Simulation summary

TcPtO4 (P2_1/c, monoclinic) / AM05 / N(E) within ~0.4 eV of EF 0.535 states/eV per atom
Zr4TiN5 (I4/m, tetragonal), neutral Zr vacancy (VZr), 30-atom supercell / r2SCAN+SOC / N(E) within ~0.4 eV of EF 0.271 states/eV per atom